DFT results

## Pb4SnSe5 [R-3m]
DFT-LDA results
volume per atom: 26.8 Å^3/atom

## BaNiF6 [No. 166], -1% uniaxial strain along [1-100]
GGA-PBEsol results
remark: without LO-TO splitting
ω_max(Γ): 618 cm^-1